Simulation summary

- Ga dangling bond (backed by three N) with added H near the interface of SiO2 on GaN(1-100), 0.6 Å deep in GaN, measured from interface 1: HSE06 (remark: one site in one model; a lower structure may be missing; the passivant doesn't stay bonded at the defect; the defect moves or rebonds away from this site; not checked against measurements) ΔE_rxn for passivation at EF = (EC + EV)/2 of GaN (molecular H2 reservoir, negative = exothermic) -0.23 eV
- a-Al2O3 with an OH site density of 7.2 sites/nm², Mo(CO)6 adsorbed on a full inhibitor layer of CF3COOH (bound by CF3COOH + OH* → C2O2F3* + H2O; 3.6 per nm²), in-plane cell area 1.11 nm²: r²SCAN+rVV10 (remark: one patch of a glass that a learned potential made; the slab has a lower form) nearest-neighbour distance from the molecule's C to inhibitor F 2.97 angstrom, precursor Mo height above the top non-hydrogen atom of the undisturbed layer 0.8 angstrom, net charge of the adsorbed molecule by Bader charge analysis 0.01 e
- Mo in Im-3m, vacancy-mediated Si diffusion on the Mo sublattice, path: the lowest for long-range travel: r²SCAN (remark: a rival form or path lies close; the same calculation in PBEsol missed its lab check) minimum eigenvalue of ΔPij = Pij(saddle) − ⟨Pij(ground state)⟩, averaged over orientations, P being the elastic dipole tensor (positive for expansion) -4.6 eV, ΔP2 (ΔP1 ≤ ΔP2 ≤ ΔP3), principal values of the saddle-point elastic dipole minus the orientation-averaged ground-state dipole, positive = expansive 0.9 eV, largest eigenvalue of ΔPij = Pij(saddle) − ⟨Pij(ground state)⟩ averaged over orientations (positive for lattice expansion) 3.0 eV
- monoclinic HfO2 in P21/c, B interstitial (B_i), spin-polarized, total moment 0 μB at charge state -1 and 1 μB at charge state -2: DD-r²SCAN (remark: one charge is never the lowest (negative U)) mass-weighted displacement ΔQ between charge states -1 and -2 3.46 amu^½ Å, ΔR_max between charge states -1 and -2 0.41 angstrom
- Ru(dmpd)2 adsorbed on Ru(10-11), dmpd: 2,4-dimethylpentadienyl: rev-vdW-DF2 (remark: this method missed its lab check) energy of adsorption (negative = exothermic) -1.29 eV, formation energy relative to Ru(s), CH4(g) and H2(g) 12.75 eV
- alpha-quartz SiO2 in P3221, Ir substitutional on Si (Ir_Si), most stable geometry for each charge state: DD-r²SCAN (remark: the supercell may bias an open shell's anisotropy; not checked against measurements) lowest eigenvalue of the elastic dipole tensor in charge state 0 (positive for lattice expansion) 0.2 eV, intermediate principal elastic dipole component, charge 0 (sign convention: positive = expansive) 7.3 eV, elastic dipole tensor, max. principal value (q = 0, > 0 for expansion) 17.5 eV
- InGaZnO4 (amorphous), O atom (neighbours Ga at 1.88 Å (which has 4 O), Ga at 1.95 Å (5 O), Zn at 2.03 Å (4 O), In at 2.14 Å (5 O)), defect-free, melt-quenched sample 8, broadened by 1 eV, energy scale aligned to the experimental peak of ZnO: r²SCAN with half a core hole (remark: such values missed their lab check; a learned potential made the glass) O K-edge XANES onset energy at σ = 0.25 Mb 533.04 eV, E_centroid (O K-edge XAS, 528–548 eV) 539.25 eV, energy of the sole O K-edge XANES peak 538.3 eV
- CH3CH(a) → CH3(a) + CH(a) at the Al-terminated Al3Ta(110) surface: optB88-vdW//rev-vdW-DF2 (remark: the same calculation in rev-vdW-DF2 missed its lab check) activation barrier relative to the adsorbed reactant 1.45 eV
- Si(001)-(2×1):H with non-rebonded SB steps, reaction Si3H8(g) + H* → Si2H5* + SiH4(g) (exchange with a surface group; the molecule's Si atom gives one of its own H atoms to the leaving group, and takes the surface's) at a surface Si atom at a step's edge, in-plane supercell area 4.73 nm²: r²SCAN+rVV10 (remark: not checked against measurements) reactant adsorption energy (negative if bound) -0.36 eV, reaction energy with both reactants and products at infinite separation -0.20 eV, energy change from separated reactants to products still adsorbed on the surface -0.37 eV, energy needed to release the adsorbed product into the gas phase 0.17 eV
- Cu(hfac)2 adsorbed on Al-terminated θ-CuAl2(001) precovered with 1.1 hfac per nm², 1.83 nm² cell, hfac: hexafluoroacetylacetonate: r²SCAN+rVV10//rev-vdW-DF2 (remark: the same calculation in rev-vdW-DF2 missed its lab check on clean surfaces; the surface itself rearranges; the layer rearranges into a higher form than its reference, and a lower one may exist) energy of adsorption (negative = exothermic) -6.24 eV
- TiN(100) surface without adsorbates, reaction BH3 → BH2* + H* (dissociative adsorption), in-plane supercell area 1.16 nm²: r²SCAN+rVV10 (remark: not checked against measurements) reactant adsorption energy (negative if bound) -2.53 eV, E_rxn (product vs. separated reactants) -1.39 eV
- gas-phase reaction HfCp2(OiPr)2 → HfCp2H(OiPr) + Me2CO: PBE0-D3(BJ) (remark: not checked against measurements) reaction enthalpy ΔHr at T = 298 K 173.9 kJ/mol, reaction entropy ΔSr (298 K, 1 bar) 200 J/(mol K)
- gas-phase SiHClI2 fragmenting into SiClI2 and atomic hydrogen: r²SCAN-D4//ωB97X-D3(BJ) (remark: not checked against measurements) bond dissociation energy at 0 K 3.42 eV
- missing Mo atom next to an adsorbed H atom in unsupported monolayer 2H-MoS2: HSE06 (remark: a lower bound, as the guest's own compounds aren't counted; not checked against measurements) neutral defect formation energy (Mo-rich, H from H2 gas) 7.31 eV, neutral defect formation energy (S-rich, H from H2 gas) 4.39 eV
- amorphous 1:1:4 indium-gallium-zinc oxide, H atom (neighbours Zn at 1.71 Å (which has 3 O), In at 1.98 Å (5 O); nearest O at 2.46 and 2.57 Å) at interstitial H (charge 0; as H on metal; nearest metals Zn at 1.7 Å, In at 2.0 Å, Zn at 2.7 Å, In at 2.8 Å and Zn at 3.2 Å): LAK on r²SCAN geometries (remark: a learned potential made the glass; the structure isn't a minimum in HSE06; this form is never the stable one in HSE06) site-projected s spin magnetisation (PAW sphere) 0.096 electrons
- dissociation of adsorbed AlH2(N(CH3)3) into adsorbed AlH(N(CH3)3) and an adsorbed H atom on the Al-terminated (110) surface of Al3Ti: RPBE//rev-vdW-DF2 (remark: this method puts whole depositions too far uphill) ΔE_rxn (species adsorbed separately) 0.23 eV